Calculations on the reactant complex of the gas-phase ligand exchange Ir(acac)(CO)2 + Al(CH3)3 → Ir(CH3)(CO)2 + Al(acac)(CH3)2 (singlet; acac: acetylacetonate) with ωB97X-D3(BJ) yield a Ir-O distance (bond that the reaction breaks) of 2.06 Å, a Ir-O Mayer bond order (bond that the reaction breaks) of 0.73, a Al-C distance (bond that the reaction breaks) of 1.98 Å, a Al-C Mayer bond order (bond that the reaction breaks) of 1.03, a Ir-C distance (bond that the reaction forms) of 3.37 Å and a Ir-C Mayer bond order (bond that the reaction forms) of 0.04. Calculations on gaseous IrO2H (name: hydridodioxoiridium) with ωB97X-D3(BJ) yield a Ir-O distance (center to ligand) of 1.669 Å, a Ir-H distance of 1.581 Å, a H-Ir-O angle of 106 degrees and a O-Ir-O angle of 148 degrees. With ωB97X-D3(BJ), we obtain for gaseous IrOF3⁻ (quartet, anion of: trifluorooxoiridium) (remark: a ground state's spin is unsure) a Ir-O distance of 1.760 Å, a shortest Ir-F distance (center to ligand) of 1.900 Å, a longest Ir-F distance (center to ligand) of 1.963 Å, a smallest F-Ir-F angle of 87 degrees, a largest F-Ir-F angle of 175 degrees and a smallest F-Ir-O angle of 93 degrees. Calculations on the transition state of the gas-phase protolysis Ir(acac)3 + HCl → Ir(acac)2Cl + Hacac (singlet path; Hacac: acetylacetone (enol), acac: acetylacetonate) with ωB97X-D3(BJ) yield a Ir-O distance (breaking bond) of 2.08 Å, a Ir-O Mayer bond order (breaking bond) of 0.57, a H-Cl distance (breaking bond) of 1.74 Å, a H-Cl Mayer bond order (breaking bond) of 0.33, a Ir-Cl distance (forming bond) of 3.09 Å and a Ir-Cl Mayer bond order (forming bond) of 0.31. Calculations on the product complex of the gas-phase ligand exchange Ir(acac)(CO)2 + SiH3N(CH3)2 → Ir(N(CH3)2)(CO)2 + SiH3OC(CH3)(CHC(CH3)(O)) (singlet; acac: acetylacetonate) with ωB97X-D3(BJ) yield a Ir-O distance (bond that the reaction breaks) of 2.14 Å, a Ir-O Mayer bond order (bond that the reaction breaks) of 0.25, a Si-N distance (bond that the reaction breaks) of 4.82 Å, a Si-N Mayer bond order (bond that the reaction breaks) of 0.00, a Ir-N distance (bond that the reaction forms) of 2.02 Å and a Ir-N Mayer bond order (bond that the reaction forms) of 0.67. Calculations on the gas-phase protolysis Ir(C2H4)2Cp + CH3OH → Ir(C2H4)2(CH3O) + CpH with ωB97X-D3(BJ) yield a Ir-O distance (new bond in the first product) of 1.92 Å, a Ir-O Mayer bond order (new bond in the first product) of 0.78, a Hirshfeld charge on the Ir in the first product of 0.32 e, a H-C distance (new bond in the second product) of 1.11 Å and a H-C Mayer bond order (new bond in the second product) of 0.92. With ωB97X-D3(BJ), we obtain for gaseous IrO2H⁻ (doublet, anion of: hydridodioxoiridium) a Ir-O distance (center to ligand) of 1.734 Å, a Ir-H distance of 1.603 Å, a H-Ir-O angle of 112 degrees and a O-Ir-O angle of 135 degrees. Calculations on gaseous Ir(hfac)⁺ (doublet, cation of: (hexafluoroacetylacetonato)iridium) with ωB97X-D3(BJ) yield a Ir-O distance (center to ligand) of 1.920 Å and a O-Ir-O angle of 99 degrees.